{"compound": "monoclinic HfO2", "system": "La–H complex (La_Hf–H_i), net magnetization 1 μB (q = +1), 0 μB (q = 0), metastable geometry for q = 0", "method": "HISS", "remark": "such barriers missed their lab check, and real ones can be far lower", "classical capture barrier from the configuration-coordinate curves (electron capture at charge +1) [eV]": 1.65}
{"compound": "β-Si3N4", "system": "Ge–vacancy complex (Ge_Si–Va_N), on N bonded to 3 Si at 1.74 Å on average, magnetization 0 μB per cell at charge -1 and 1 μB per cell at charge -2, not the lowest-energy form at charge -1", "method": "HISS", "remark": "from an extrapolated curve; such barriers missed their lab check, and real ones can be far lower", "classical capture barrier from the configuration-coordinate curves (electron capture at charge -1) [eV]": 0.03}